First-principles data

AuMgO2 (Cmmm) was studied in SevenNet-0 (machine-learned potential), where its mean atomic volume equals 12.5 Å3/atom.
Zr2Au2AlGa (P-4m2) was studied in MACE-MPA-0 (machine-learned potential), where its VRH shear modulus G equals 39.78 GPa, its Hill-averaged Young's modulus equals 106.2 GPa, its enthalpy of mixing ΔH_mix from the F-43m end members ZrAuGa and ZrAuAl equals -0.937 meV atom⁻¹, its polycrystalline Poisson's ratio ν (Hill average) equals 0.335, its polycrystalline longitudinal elastic wave velocity v_l equals 4.261 km/s and its shear sound speed (polycrystalline) equals 2.123 km/s.
VAuAg2Se4 (P-42m) was studied in AM05+U, where its mean atomic volume equals 27.8 Å3/atom.
Within HSE06, a neutral La vacancy (site 2 of 4) in La9AlSn2 (P4/mmm) (24-atom cell) is found to have an average DOS within approximately ±0.4 eV of the Fermi level of 0.963 states/eV per atom.
Within LDA, the (110) surface of GeTe2 (I-42d) (8.3 Å thick film) is found to have a valence band maximum below the vacuum level of 4.54 eV.
A neutral Ge vacancy in Ca2Zn2SiGe (P-6m2) (24-atom cell, from the pure elements) was studied in LDA (remark: doubtful: it includes the strain energy of another functional's geometry), where its energy of formation equals 2.43 eV.
Within HSE06, the (001) surface of Cu4Ni4Pd (I4/mmm) (3.5 Å thick film) is found to have a magnetization M of 0.47 μB/atom.
Within HSE06, a neutral Se-on-S antisite (SeS) (site 2 of 3) in Zn7S6Se (Imm2) (28 atoms per supercell) is found to have a calculated largest E_g near the Fermi energy of 3.058 eV and a calculated E_gap (HOMO-LUMO) of 3.058 eV.